compound	theory	remark	total Fermi surface area, summed over both spins [Å⁻²]	average Fermi velocity [×10⁵ m/s]	g(EF), electronic density of states per atom at the Fermi level [states/(eV atom)]
α-Ta	r²SCAN	not checked against measurements	70.6	6.94	1.22